{"formula": "LN-type zinc metastannate", "xc": "r2SCAN+D3(BJ)-ATM", "εs": 15}
{"formula": "Al2BP2As", "sg": "I-4m2", "case": "-1.6% biaxial strain in the (001) plane", "xc": "PBEsol", "calculated electronic band gap [eV]": 0.6}